## gaseous VCl3(NHtBu)⁺, cation of: (tert-butylamido)trichlorovanadium
ωB97M-V//ωB97X-D3(BJ) results
remark: the ion is at best metastable
ground-state multiplicity: 1